Computed values

crystal	symmetry	system	method	calculated lowest direct bandgap [eV]
In<sub>3</sub>AlNP<sub>3</sub>	Cm	+3.6% shear deformation between [100] and [010]	HSE	0.480
ZnBeS<sub>2</sub>	R3m	(0001) plane strained biaxially by +1.6%, remaining dimensions unchanged	DD-RSH-CAM	4.968
KSr2O6I	R-3	+0.75% biaxial strain in the (11-20) plane	DD-RSH-CAM	7.438
MoCaPb<sub>2</sub>O<sub>6</sub>	C2/m	-	HSE	2.854